compound & symmetry & system & functional & remark & result \\
\hline
tetragonal SiGeO$_4$ & #82 & applied [100]–[001] shear of +5.4% & HSE06+BSE & - & binding energy E$_b$ of the lowest-energy direct exciton 1.473 eV; index of refraction n at a wavelength of 589 nm accounting for electron-hole attraction 1.643 \\
monoclinic Sn$_2$SSe$_3$ & #8 & cell parameters taken from Ge$_2$SSe$_3$ & HSE06+D3(BJ) & - & calculated smallest direct gap 2.458 eV \\
trigonal sodium lithium niobium sulfide NaLiNb$_2$S$_4$ & #164 & - & HSE06 hybrid DFT & - & conduction-band effective mass 0.54 m₀ \\
orthorhombic strontium manganese nitride SrMn$_2$N$_3$ & #63 & - & PET-OMat-S (machine-learned potential) & - & formation enthalpy -0.58 eV/atom \\
rhombohedral intermetallic Nb$_7$Ni & #166 & - & DFT (PBEsol) & without LO-TO splitting & highest Γ-point phonon frequency 243 1/cm \\
Zr5Zn2C3 & R-3m & - & PET-MAD-S 1.6 (machine-learned potential) & - & formation enthalpy -0.74 eV/atom \\
orthorhombic intermetallic Co$_4$Ni & #71 & - & PET-OMat-S (machine-learned potential) & - & formation enthalpy 0.01 eV/atom \\
trigonal intermetallic Mn$_2$Pt$_5$Co & #156 & - & r2SCAN meta-GGA & - & formation enthalpy -0.23 eV/atom \\
orthorhombic intermetallic Ag$_7$Ga & #69 & - & r2SCAN meta-GGA & - & density ρ 10.02 g/cm³; mean NN distance 2.855 angstrom; lattice parameter a 5.794 angstrom; lattice parameter b 8.176 angstrom; c-axis lattice parameter 11.54 angstrom; mean bond length between the Ga site and its 12 nearest neighbours 2.879 angstrom \\
Pb3Te2Br2 & C2/m & - & r2SCAN meta-GGA & - & hole eff. mass (directional harmonic avg.) 0.370 m₀; G$_H$ 8.24 GPa; Young's modulus (Voigt–Reuss–Hill average) 20.84 GPa; isotropic Poisson ratio (VRH) 0.265; polycrystalline longitudinal sound velocity 2.002 km s⁻¹ \\
anti-K2NiF4-type Ca$_4$Bi$_2$O & - & ε_[100] = +1.5%, uniaxial & HSE12 & - & calculated smallest direct gap 1.975 eV \\
orthorhombic BeSiP$_2$ & #38 & - & HSE06 hybrid DFT & - & calculated smallest direct gap 0.944 eV \\